| Formula | Space group | System | Functional | a [angstrom] | Lattice parameter c [angstrom] | Volumetric mass density [g/cm³] | Average nearest-neighbour interatomic distance [angstrom] | Minimum distance from Co to its nearest neighbors [angstrom] | Maximum first-shell bond length around cobalt [angstrom] |
|---|---|---|---|---|---|---|---|---|---|
| Co₃O₈Zn₂ | P6₃mc, #186 | -0.5% biaxial strain in the (0001) plane | r²SCAN | 5.617 | 9.282 | 5.703 | 1.868 | 1.815 | 1.922 |